Calculated properties

DFT-PBEsol gives tetragonal La2VIr4Si3 (P-4m2, No. 115) (remark: doubtful: it relaxed to a cell whose proportions differ from the given one's by over 8%) an average DOS within approximately ±0.4 eV of the Fermi level of 0.681 states/eV per atom, a spin polarisation near the Fermi level of -0.78 % and a maximum local spin moment of 0.139 μ_B.
SevenNet-0 (machine-learned potential) predicts that La2IrAg (R-3m) has a single-crystal elastic constant C44 of 17.08 GPa, a νH of 0.393, a polycrystalline P-wave velocity of 3.058 km/s, an aggregate shear-wave velocity VS of 1.285 km/s and an elastic Debye temperature θD of 140.3 K.
DFT-r2SCAN predicts that Al_Si in monoclinic Cu5Si (pentacopper silicide) (Cm, No. 8) (1 in 6) has an average DOS within approximately ±0.4 eV of the Fermi level of 0.279 states/eV per atom.
DFT-r2SCAN predicts that orthorhombic YGa4 (Imma, No. 74) (remark: doubtful) has an average DOS within approximately ±0.2 eV of the Fermi level of 0.299 states/eV per atom.
DFT-HSE06 gives the (11-20) surface of Rb2K2CdP2 (R-3m) (14.5 Å film) an avg. NN distance rNN of 2.902 Å, a slab thickness d between the centres of the outermost atoms of 12.09 Å and a minimum interatomic distance of 2.398 Å.
HSEsol gives hexagonal V2AlN (P63/mmc, No. 194) an average DOS within approximately ±0.2 eV of the Fermi level of 0.439 states/eV per atom.
mBEEF predicts that the (110) cubic MgYPt2 surface (Fm-3m, No. 225) (9.4 Å film) has an average DOS within approximately ±0.2 eV of the Fermi level of 0.445 states/eV per atom.
r²SCAN+rVV10 gives the (001) triclinic Y6NiBr10 surface (P-1, No. 2) (8.3 Å film) an E_vac − E_CBM of 3.25 eV.
DFT-HSE06 gives the (001) orthorhombic Ti3VC3 surface (Cmcm, No. 63) (8.6 Å film) an average DOS within approximately ±0.2 eV of the Fermi level of 0.353 states/eV per atom.
DFT-r2SCAN predicts that Ti6NbVCo8 (I4/mmm) (remark: doubtful: it includes the strain energy of another functional's geometry) has an enthalpy of mixing ΔH_mix from the P4/mmm end members Ti3VCo4 and Ti3NbCo4 of -47.16 meV per atom.
rev-vdW-DF2 gives the (010) orthorhombic Ta2Pd surface (Fmmm, No. 69) (12.8 Å film) an average DOS within approximately ±0.2 eV of the Fermi level of 0.844 states/eV per atom.
HSEsol predicts that a neutral Mo vacancy in Ti2Mo2C3 (R-3m) (28-atom cell) has an average DOS within approximately ±0.4 eV of the Fermi level of 0.275 states/eV per atom.
DFT-r2SCAN predicts that a neutral Na vacancy (site 1 of 2) in Na2MnSnSe4 (P-4) (32-atom cell) has an average nearest-neighbor outward relaxation at the defect site of -0.221 Å and a largest host-atom relaxation distance of 0.562 Å.
DFT-HSE06 predicts that the (100) tetragonal Ag8Al surface (I4/mmm, No. 139) (12.8 Å film) (remark: doubtful: it includes the strain energy of another functional's geometry) has a surface energy γ of 0.93 J m-2.
BEEF-vdW gives Te_Cl in monoclinic CdBiS2Cl (C2/m, No. 12) (1 in 6) a total spin moment per cell of 0.998 μ_B and a maximum local spin moment of 0.411 μ_B.
r²SCAN+SOC predicts that tetragonal TaPd6Al (P4/mmm, No. 123) has an average DOS within approximately ±0.4 eV of the Fermi level of 0.207 states/eV per atom.
DFT-PBEsol predicts that monoclinic La2ZnCdSi2 (C2, No. 5) has a theoretical Eg of 0.00 eV.
DFT-r2SCAN predicts that tetragonal MgHfBi (I4/mmm, No. 139) has an a-axis lattice constant of 4.389 Å and a unit-cell parameter c of 15.06 Å.
DFT-r2SCAN predicts that neutral Ga_i in triclinic YAu3Ga2 (P-1, No. 2) (24-atom cell) has an average DOS within approximately ±0.4 eV of the Fermi level of 0.318 states/eV per atom.
DFT-r2SCAN predicts that Sc_Zr in rhombohedral Zr2FeAl3 (R-3m, No. 166) (1 in 8) has an average DOS within approximately ±0.4 eV of the Fermi level of 0.682 states/eV per atom, a spin polarisation near the Fermi level of 0.50 % and a maximum local spin moment of 2.637 μ_B.
DFT-r2SCAN gives Cu_Ru in tetragonal Nb4VRu (P4/mmm, No. 123) (1 in 4) a substitution energy of 1.72 eV.
DFT-PBEsol predicts that a neutral Mo vacancy in TiNbMo2 (Fm-3m) (32-atom cell) has an average DOS within approximately ±0.4 eV of the Fermi level of 1.137 states/eV per atom.
PET-OMat-S (machine-learned potential) gives the (100) tetragonal CaMgBi surface (I4/mmm, No. 139) (6.8 Å film) a surface energy γ of 0.66 J m-2.
PET-OMat-S (machine-learned potential) predicts that trigonal CoAu2AgIn (P3m1, No. 156) has a volume per atom of 19.1 A^3/atom.
optB88-vdW gives neutral Zr_Mo (14-fold site) in monoclinic ZrTa5Mo6 (C2/m, No. 12) (24-atom cell) an average DOS within approximately ±0.4 eV of the Fermi level of 0.905 states/eV per atom.
MACE-MPA-0 (machine-learned potential) gives Ir_Co in orthorhombic CoNi3Ge2Si2 (Amm2, No. 38) (1 in 4) a substitution energy of 0.02 eV.
r²SCAN+SOC predicts that neutral V_Au (5-fold site) in tetragonal Ba2Au3InGa4 (P-4m2, No. 115) (30-atom cell, from the pure elements) (remark: doubtful: it includes the strain energy of another functional's geometry) has a ΔEf of 2.02 eV.
DFT-r2SCAN gives the (110) tetragonal Na3BrI2 surface (I4/mmm, No. 139) (12.6 Å film) a valence band maximum below the vacuum level of 6.36 eV.
AM05 predicts that orthorhombic HfZr5Al2N2 (Amm2, No. 38) (remark: doubtful: it includes the strain energy of another functional's geometry) has an E_f of -1.03 eV per atom.
r²SCAN+SOC gives the (100) tetragonal BaIrGe surface (P4/nmm, No. 129) (10.5 Å film) a theoretical Eg of 0.00 eV.
SevenNet-0 (machine-learned potential) predicts that tetragonal Ba8SrCa3N4Bi4 (I4/mmm, No. 139) has an E_f of -0.84 eV per atom.
DFT-HSE06 predicts that a (110)-oriented slab of Mn2Fe3Co2 (about 11 Å thick (on the ordered crystal's own axes), with Pd for the outermost Co) has a theoretical Eg of 0.00 eV.